Simulation summary

formula & system & theory & remark & result \\
\hline
amorphous gallium zinc oxide (Ga:Zn = 1:5 in atomic ratio) with interstitial oxygen & site where the 0 charge state forms a peroxide anion, one O coordinated to three Zn at 2.02, 2.03 and 2.10 Å, the other to two Zn at 1.96 and 2.16 Å & HISS & a learned potential made the glass; not checked against measurements, and a related check on crystals missed; a single hole may be bound too weakly; one site in one model; a lower form exists; includes a lasting rearrangement of the glass & U_eff -1.33 eV \\
interstitial H near the interface of amorphous HfO2 on amorphous Al2O3 & 2.7 Å into the amorphous HfO2 from interface 1, bonded to 1 O at charge +1, bonded to 2 Hf at charge -1 & hybrid DFT (HSE06) & one site in one model; includes a wider rearrangement of the stack; the H stays a proton, with its electrons on the stack's own atoms; its depth differs with its charge; this method missed its lab check & Hubbard U of the defect level, U_eff, with q = 0 as the middle charge state -2.81 eV \\
As-vacancy defect near the interface between HfO$_2$ and GaAs(110) & GaAs side of interface 1 (upper (110) face, against HfO$_2$), 3.1 Å deep, coordinated by 4 Ga & HISS & one site in one model; the defect moves or rebonds away from this site; the same calculation in HSE06 missed its lab check & Hubbard U of the defect level, U_eff, with q = 0 as the middle charge state -0.31 eV; Hubbard U of the defect level, U_eff, with q = -1 as the middle charge state 0.92 eV \\
V_O near the orthorhombic HfO$_2$(100)/amorphous SiO$_2$ interface & at a depth of 0.7 Å inside the orthorhombic HfO$_2$, measured from interface 1, with 2 Hf nearest neighbours & hybrid DFT (HSE06) & one site in one model; a lower state of another sort isn't counted; this method missed its lab check & Hubbard U of the defect level, U_eff, with q = +1 as the middle charge state 0.46 eV \\
V_P near the interface of pseudomorphic In$_{0.5}$Ga$_{0.5}$P on GaAs(001) & 0.7 Å into In$_{0.5}$Ga$_{0.5}$P from interface no. 1, site having 3 Ga and 1 In atoms as bonding partners & TASK & one site in one model; not converged with the cell's size; the same calculation in HSE06 missed its lab check & Hubbard U of the defect level, U_eff, with q = 0 as the middle charge state 0.14 eV; Hubbard U of the defect level, U_eff, with q = -1 as the middle charge state 0.54 eV \\
O interstitial near the SiO$_2$/Si$_3$N$_4$ interface & distance to interface 2 = 1.4 Å, in a-Si$_3$N$_4$, CN(Si) = 2 at q = +2, CN(Si) = 2 at q = -2 & HISS & one site in one model; its depth differs with its charge; the same calculation in HSE06 missed its lab check & Hubbard U of the defect level, U_eff, with q = -1 as the middle charge state -1.84 eV \\
V_O near the interface of amorphous SiO$_2$ deposited on monolayer MoS$_2$ & at a depth of 4.1 Å in amorphous SiO$_2$ from interface 1, 2-fold coordinated by Si & HSE06+D3(BJ) & one site in one model; includes a wider rearrangement of the stack; this method missed its lab check & Hubbard U of the defect level, U_eff, with q = +1 as the middle charge state -2.81 eV \\
interstitial O near the interface of amorphous HfO2 on amorphous In2O3 & 6.8 Å into the amorphous In2O3 from interface 1, bonded to 1 In + 2 O at charge +2, bonded to 4 In at charge -2 & DFT (r2SCAN) & one site in one model; the defect moves or rebonds away from this site; its depth differs with its charge; the same calculation in HSE06 missed its lab check & Hubbard U of the defect level, U_eff, with q = +1 as the middle charge state -0.41 eV \\
C interstitial near the nitrided SiO$_2$/4H-SiC interface on the polar (0001) and (000-1) faces & 1.2 Å into the amorphous SiO2 from interface 1, the Si face, (0001), of 4H-SiC against nitrided SiO2, bonded to 1 C + 1 H at charge +2, bonded to 1 C + 1 H + 2 Si at charge -2 & DFT (r2SCAN) & one site in one model; the defect moves or rebonds away from this site; the same calculation in HSE06 missed its lab check & Hubbard U of the defect level, U_eff, with q = 0 as the middle charge state 2.14 eV; Hubbard U of the defect level, U_eff, with q = -1 as the middle charge state -0.04 eV \\
interstitial Si near the interface of Si4O5N2 on Si(001) & 1.6 Å into Si, measured from interface 1, 5 Si bonds (q = +2), 4 Si bonds (q = -1) & TASK & one site in one model; the defect moves or rebonds away from this site; the same calculation in HSE06 missed its lab check & Hubbard U of the defect level, U_eff, with q = 0 as the middle charge state 1.26 eV \\
germanium vacancy near the interface of HfO$_2$/SiO$_2$ on Si$_{0.75}$Ge$_{0.25}$(001) coherently strained to Si & 4.5 Å from interface 4 toward the Si$_{0.75}$Ge$_{0.25}$ bulk, bottom (001) Si$_{0.75}$Ge$_{0.25}$/SiO$_2$ boundary, bonds to 1 Ge + 3 Si & TASK & one site in one model; a nearby site is lower; a lower state of another sort isn't counted; not converged with the cell's size; the same calculation in HSE06 missed its lab check & Hubbard U of the defect level, U_eff, with q = +1 as the middle charge state 0.45 eV; Hubbard U of the defect level, U_eff, with q = 0 as the middle charge state 0.42 eV; Hubbard U of the defect level, U_eff, with q = -1 as the middle charge state 0.12 eV \\
Ga_Si near the interface of the SiO$_2$-capped polar faces of GaN & interface 1, GaN (0001) (Ga face)/amorphous SiO$_2$, d = 2.0 Å into the SiO$_2$, site bonded to 4 O atoms & hybrid DFT (HSE06) & one site in one model; involves a charge at which the stack's own anions bond to each other; this method missed its lab check & Hubbard U of the defect level, U_eff, with q = 0 as the middle charge state 0.48 eV \\
interstitial H near the interfaces of Hf$_{0.5}$Zr$_{0.5}$O$_2$ over SiO$_2$ on Si(001) & in amorphous SiO$_2$, 1.3 Å from interface 1 (SiO$_2$ on the top Si(001) surface), bonded to 1 Si for q = +1 and 1 Si for q = -1 & HISS & one site in one model; its rebonding leaves an atom further out short of a bond; not converged with the cell's size; its depth differs with its charge; the same calculation in HSE06 missed its lab check & Hubbard U of the defect level, U_eff, with q = 0 as the middle charge state 0.50 eV \\
vacant Si site near the boundary between SiO$_2$ and a Si(111) substrate & d = 0.9 Å into Si from interface 1, site coordinated by 1 O and 3 Si atoms & HISS & one site in one model; includes a wider rearrangement of the stack; the carrier is trapped on other atoms nearby; its rebonding leaves an atom further out short of a bond; a broken-symmetry spin state; the same calculation in HSE06 missed its lab check & Hubbard U of the defect level, U_eff, with q = -1 as the middle charge state 0.76 eV \\
interstitial In near the interface of amorphous SiO2 on amorphous InGaZnO4 (model 2) & 0.6 Å into the amorphous SiO2 from interface 1, bonded to 6 O at charge +3, bonded to 6 O at charge +1 & hybrid DFT (HSE06) & one site in one model; includes a wider rearrangement of the stack; not converged with the cell's size; this method missed its lab check & Hubbard U of the defect level, U_eff, with q = +2 as the middle charge state -1.30 eV \\
intact O$_2$ molecule in the interstitial space of amorphous In–Ga–Zn oxide (In/Ga/Zn = 1/4/1) & mean of void-adjacent sites & HISS & a learned potential made the glass; not checked against measurements, and a related check on crystals missed & U_eff 0.23 eV \\